DFT results

| Crystal | Space group | System | Theory | Remark | Result |
|---|---|---|---|---|---|
| rocksaline MgMoN2 | - | germanium-on-magnesium substitution, 1 of 8 replaced | TM | - | substitution energy 4.30 eV |
| gray antimony (Sb) | - | titanium at a substitutional site, 1 of 32 replaced | BEEF-vdW | - | density of states within about 0.4 eV of the Fermi energy 0.447 states/eV per atom |
| ordered Rb2S0.5Se0.5 | No. 166 | (11-20) facet, 5.5 Å slab | r2SCAN | - | valence band maximum below the vacuum level 3.17 eV |
| NaCoNi2O6 | No. 12 | fluorine-on-oxygen substitution (site 1 of 2), 1 of 30 replaced | HSE06 | - | unit-cell parameter a 4.801 angstrom; length of lattice vector b 8.322 angstrom; length of lattice vector c 5.897 angstrom; mean dopant–neighbour distance over the 3 closest atoms 2.021 angstrom; change in average atomic volume 0.610 % |
| Y2CuZnAs2O2 | No. 115 | neutral arsenic-site vacancy, 32-atom simulation cell | HSE06 | - | density of states within about 0.4 eV of the Fermi energy 0.163 states/eV per atom |
| ZnAs2 | P21/c | Co substituting for Zn (site 1 of 2), 1 in 8 | PBEsol+U | - | total magnetic moment per cell 2.999 μ_B; highest spin moment of any atom 2.325 μ_B |
| Hf5TiSi6 | No. 5 | - | r2SCAN | - | enthalpy of formation -0.83 eV/atom |
| YTi2Rh2 | No. 139 | (100) facet, 8.4 Å slab | TM | - | density of states within about 0.2 eV of the Fermi energy 1.338 states/eV per atom |
| Co2NiSi3 | - | (11-20) film, about 8 Å thick ({110} on the underlying cubic axes), with Ir for the outermost Co | PBEsol | - | density of states within about 0.2 eV of the Fermi energy 0.515 states/eV per atom |
| PdTl2 | No. 140 | - | SG4 | doubtful: it includes the strain energy of another functional's geometry | enthalpy of formation -0.16 eV/atom |
| HgGeSe | No. 31 | (110) facet, 16.6 Å slab | r2SCAN | - | valence band maximum below the vacuum level 4.69 eV |
| Sb4SSeTe4 | - | neutral tellurium-site vacancy (site 1 of 4) in a sheet, 20-atom supercell, elemental reference states | revTPSS | doubtful: it includes the strain energy of another functional's geometry | formation energy E_f 1.53 eV |
| MnAl6 | Cmcm | Cd substituting for Al (site 1 of 3), 1 in 36 | SCAN+rVV10 | - | density of states within about 0.4 eV of the Fermi energy 0.335 states/eV per atom |
| Y2Sc4InN7 | No. 44 | neutral nitrogen-site vacancy (site 1 of 7), 28-atom supercell, elemental reference states | PBEsol | - | formation energy E_f 2.20 eV |
| HfVSnS6 | Cm | sheet, 2 layers | HSE06+D3(BJ) | - | calculated band gap 1.02 eV |
| NaPb2O6I | P21/c | Se substituting for O (site 1 of 3), 1 in 24 | MACE-MPA-0 (machine-learned potential) | - | substitution energy 2.84 eV |
| TiCo2NiSi2 | No. 11 | (010) facet, 7.3 Å slab | mBEEF | - | WF 4.67 eV |
| NiInSn | No. 216 | - | r2SCAN | - | theoretical density 8.287 g cm⁻³; average nearest-neighbor distance 2.669 angstrom; average distance d_avg from Sn to the 4 nearest atoms 2.669 angstrom; average distance d_avg from In to the 4 nearest atoms 2.669 angstrom |
| Ca2In | No. 62 | (010) facet, 8.0 Å slab | PBEsol | - | surface formation energy 0.74 J m⁻² |
| Na2MoF6 | No. 162 | neutral fluorine interstitial, 27-atom simulation cell | r2SCAN | - | total magnetic moment per cell 5 μ_B; highest spin moment of any atom 1.217 μ_B |
| TaMoSe3Te | No. 8 | atomically thin sheet, 2 monolayers | HSE06+D3(BJ) | doubtful | electron affinity 5.17 eV |
| Zr3Ni4Ge2Si2 | Immm | - | vdW-DF-C09 | doubtful: it includes the strain energy of another functional's geometry | enthalpy of formation -0.88 eV/atom |
| GeBi2Se4 | No. 160 | - | HSE06 | - | calculated minimum direct band gap 0.486 eV |
| InSn2Te3 | No. 164 | (11-20) facet, 4.4 Å slab | MS1 | - | density of states within about 0.2 eV of the Fermi energy 0.390 states/eV per atom |
| Sn2TiS4Se2 | C2/m | - | r²SCAN+D3(BJ) | - | modulus of rigidity (Hill average) 21.57 GPa; VRH Young's modulus 53.59 GPa; Poisson's ratio (Voigt–Reuss–Hill average) 0.242 |
| Pd4AuZn5 | No. 123 | (110) facet, 6.1 Å slab | PBEsol | - | surface formation energy 1.45 J m⁻² |
| Al5S8 | No. 216 | (001) facet, 14.7 Å slab | r2SCAN | - | average nearest-neighbor distance 2.309 angstrom; distance between the top and bottom atomic planes of the slab 12.78 angstrom; shortest nearest-neighbor distance 2.227 angstrom |
| Ta2NbSi3C6 | No. 156 | germanium-on-carbon substitution (site 6 of 6), 1 of 24 replaced | LDA | - | density of states within about 0.4 eV of the Fermi energy 0.239 states/eV per atom |
| Ba2Pt3PdZn4 | No. 115 | neutral zinc-site vacancy (site 1 of 3), 30-atom supercell, elemental reference states | r2SCAN | - | formation energy E_f 1.28 eV |
| KLi2F3 | No. 139 | - | r²SCAN+D3(BJ) | - | enthalpy of formation -3.12 eV/atom |
| TaFePt2 | No. 139 | - | MACE-MPA-0 (machine-learned potential) | - | elastic modulus C44 138.1 GPa; Poisson's ratio (Voigt–Reuss–Hill average) 0.300; isotropic aggregate VP 4.827 km/s; polycrystalline transverse sound velocity 2.580 km/s; elastic-constant Debye temperature TD 347.9 K |
| Ti2NbCN2 | I4mm | (110) surface, 8.6 Å film | PBEsol | - | calculated band gap 0.00 eV |